When an O atom (bonded to 2 In and 1 Ga at 1.81 to 2.19 Å) in amorphous InGaZnO₄ generated with a cooling rate of 3 K/ps (defect-free, quenched sample 2) is calculated with r2SCAN meta-GGA (remark: such values missed their lab check; a learned potential made the glass), the ¹⁷O quadrupole coupling C_Q (eQV_zz/h) is 4.34 MHz and the quadrupolar asymmetry parameter η_Q is 0.54.